When Cu$_{2}$Mg$_{2}$La (#139) is calculated with r2SCAN meta-GGA, the spectral width of the indefinite-permittivity range is 0.00 eV and the avg. Im ε$_{inter}$ for λ from 800 to 2500 nm is 34. We ran r2SCAN meta-GGA on Ga$_{2}$PtPdBa (#129) and found that its spectral width of the indefinite-permittivity range is 0.00 eV and its avg. Im ε$_{inter}$ for λ from 800 to 2500 nm is 36. We ran r2SCAN meta-GGA on ZnPtZr (#63) and found that its spectral width of the indefinite-permittivity range is 0.00 eV and its avg. Im ε$_{inter}$ for λ from 800 to 2500 nm is 30. We ran r2SCAN meta-GGA on Ga$_{2}$Cu$_{3}$La$_{3}$ (#63) and found that its spectral width of the indefinite-permittivity range is 0.00 eV and its avg. Im ε$_{inter}$ for λ from 800 to 2500 nm is 45. We ran r2SCAN meta-GGA on La2MgZn3In4 (P-4m2) and found that its spectral width of the indefinite-permittivity range is 0.00 eV and its avg. Im ε$_{inter}$ for λ from 800 to 2500 nm is 33. We ran r2SCAN meta-GGA on SrAu5Zn2 (Immm) and found that its spectral width of the indefinite-permittivity range is 0.00 eV and its avg. Im ε$_{inter}$ for λ from 800 to 2500 nm is 45. We ran r2SCAN meta-GGA on AlLa$_{3}$ (#59) and found that its spectral width of the indefinite-permittivity range is 0.00 eV and its avg. Im ε$_{inter}$ for λ from 800 to 2500 nm is 49. When Ag$_{2}$CuSr$_{2}$ (#12) is calculated with r2SCAN meta-GGA, the spectral width of the indefinite-permittivity range is 0.00 eV and the avg. Im ε$_{inter}$ for λ from 800 to 2500 nm is 32. When GaAg$_{4}$Mg$_{3}$ (#139) is calculated with r2SCAN meta-GGA, the spectral width of the indefinite-permittivity range is 0.00 eV and the avg. Im ε$_{inter}$ for λ from 800 to 2500 nm is 29. When In$_{4}$AsSe$_{3}$ (#139) is calculated with r2SCAN+rVV10, the spectral width of the indefinite-permittivity range is 0.00 eV and the avg. Im ε$_{inter}$ for λ from 800 to 2500 nm is 4.7. When LaIn4 (Imma) is calculated with r2SCAN meta-GGA, the spectral width of the indefinite-permittivity range is 0.00 eV and the avg. Im ε$_{inter}$ for λ from 800 to 2500 nm is 69. When Pt$_{2}$MnSc (#139) is calculated with r2SCAN meta-GGA, the spectral width of the indefinite-permittivity range is 0.00 eV and the avg. Im ε$_{inter}$ for λ from 800 to 2500 nm is 33.